First-principles data

When BaSr2Mg2Cu2P4 (P-3) is calculated with HSE06, the E_f is -1.0 eV per atom. We ran r²SCAN on W12C12H (P-6m2) and found that its E_f is -0.1 eV per atom. We ran r²SCAN on YBi3O6 (C2) and found that its E_f is -1.9 eV per atom. When Ru3Pt2 (R3m) is calculated with r²SCAN, the E_f is 0.0 eV per atom. When BaRu21 (P-62m) is calculated with r²SCAN, the E_f is 0.1 eV per atom. When YHfRe3Os (P63mc) is calculated with r²SCAN, the E_f is -0.3 eV per atom. We ran r²SCAN on LiCuAl (P3m1) and found that its E_f is -0.2 eV per atom. We ran r²SCAN on ordered LiGa0.25Al0.75O2 (P1) and found that its E_f is -2.8 eV per atom. When TlSi2O4 (R-3m) is calculated with r²SCAN, the E_f is -2.5 eV per atom. We ran r2SCAN+rVV10 on BiZr4Te3 (Pmmn) and found that its E_f is -0.9 eV per atom. When Hf13C8P3S3 (P3m1) is calculated with r²SCAN, the E_f is -1.3 eV per atom. We ran r²SCAN on ScMn6Sn7 (Cm) and found that its E_f is -0.1 eV per atom. When GdMg11Si12O36 (Pmm2) is calculated with r²SCAN, the E_f is -2.8 eV per atom. We ran r²SCAN on CsZr10O4N8 (P2/m) and found that its E_f is -2.3 eV per atom. When KYMgSeS2 (R3m) is calculated with r²SCAN, the E_f is -1.9 eV per atom. We ran r²SCAN on Y2CoIn (P4/mmm) and found that its E_f is -0.4 eV per atom. We ran r²SCAN on Sr3Nb4O12 (Pmma) and found that its E_f is -3.1 eV per atom. We ran HSE06 on Ca3SnO (P63/mmc) and found that its E_f is -1.7 eV per atom. When K3Sc3PoSe5 (P-62m) is calculated with r²SCAN, the E_f is -1.8 eV per atom. When LuCuO2 (P63/mmc) is calculated with r²SCAN, the E_f is -2.6 eV per atom. We ran r²SCAN on Sc5Ti4N7 (C2/m) and found that its E_f is -1.9 eV per atom. When ZnBe2S3 (Fdd2) is calculated with HSE06, the E_f is -1.1 eV per atom. When ZnBePN3 (Cc) is calculated with r2SCAN+rVV10, the E_f is -0.9 eV per atom. We ran HSE06 on CaZn3O4 (Pmn21) and found that its E_f is -1.9 eV per atom.